crystal & space group & case & method & remark & result \\
\hline
Ni₅Mn & P-62m & - & MEAM (force field) & - & lowest zone-center optical phonon frequency (negative if imaginary) 146.6 1/cm \\
Al₄AgCo₃ & P3m1 & on the lattice of Co3CuAl4 & DFT-r2SCAN & - & magnetic moment 0.58 Bohr magnetons per atom \\
Au₂SnCl₈ & P-1 & - & rev-vdW-DF2 & - & ΔHf -0.58 eV/atom \\
Cs₂GeClBr₅ & I4mm & - & SCAN & - & calculated Eg^dir 1.437 eV \\
LuBaP₂O₈ & P-3m1 & -1% biaxial strain in the (0001) plane & DFT-HSE06 & - & calculated electronic band gap 0.00 eV \\
Pb₄S₃Se & Pmm2 & - & PET-OMat-S (machine-learned potential) & doubtful: it includes the strain energy of another functional's geometry & ΔHf -0.50 eV/atom \\
Mg₄HgSSe₄ & R3m & - & DFT-r2SCAN & - & harmonic mean of the directional hole effective masses 0.377 m_0 \\
GeSeTe & - & sheet, -1% biaxial strain in its plane & DFT-PBEsol & without LO-TO splitting & highest Γ-point phonon frequency 259 1/cm \\
AlHg₄Hf₅ & P4/mmm & on the lattice of Hf5Zn4Al & PBEsol+SOC & - & density of states within about 0.2 eV of the Fermi energy 0.626 states/eV per atom \\
Sn₃In₃Cu₄ & P3m1 & - & DFT-r2SCAN & - & ΔHf 0.00 eV/atom \\
A15 PtTi₃ & - & +0.75% shear strain between [110] and [001] & DFT-r2SCAN & - & density of states within about 0.2 eV of the Fermi energy 1.194 states/eV per atom; strain energy per atom 0.149 meV per atom; shear stress σs 0.397 GPa \\
TaHfS₂Se₂ & - & 2D form & DFT (LDA) & - & density of states within about 0.2 eV of the Fermi energy 0.321 states/eV per atom \\
Ti3PbO & Pm-3m & - & DFT-PBEsol & - & K0 146 GPa \\
Pd3Ni5 & P4/mmm & - & AM05 & - & density of states within about 0.2 eV of the Fermi energy 1.681 states/eV per atom; spin polarisation of the electronic states near the Fermi level -76.40 %; maximum site-projected spin moment 0.750 μB \\
MgCaSrPAs & Cmc2₁ & +3.6% biaxial strain in the (100) plane & GLLB-SC & doubtful & conduction-band effective mass 0.23 m_0 \\
CdHg2ZnS4 & Ama2 & - & Stillinger-Weber (force field) & - & K0 67 GPa \\
Al₃BNP₃ & Cm & - & DFT-r2SCAN & - & minimum distance from B to its nearest neighbors 1.619 Å; maximum first-shell B–neighbour separation r_max 1.619 Å \\
CdAlHg₆Ca₈ & Cmmm & - & vdW-DF-C09 & - & density of states within about 0.4 eV of the Fermi energy 0.590 states/eV per atom \\
TlZn₂Y & Cmcm & - & DFT-PBEsol & - & calculated electronic band gap 0.00 eV \\
Co₆TiGe₆ & P6/mmm & - & MS1 & - & density of states within about 0.4 eV of the Fermi energy 0.499 states/eV per atom \\
Ga₅CuRu₄ & P4/mmm & - & DFT-PBEsol & - & K0 201 GPa \\
Bi₃CuAuCo & P-3m1 & -2.4% biaxial strain in the (11-20) plane & BLYP & - & density of states within about 0.4 eV of the Fermi energy 0.696 states/eV per atom \\
Zr4AuIn3 & P4/mmm & - & optPBE-vdW & - & ΔHf -0.36 eV/atom \\
SnCdBeO₄ & I-4 & - & r2SCAN+D3(BJ) & - & conduction-band effective mass 0.28 m_0 \\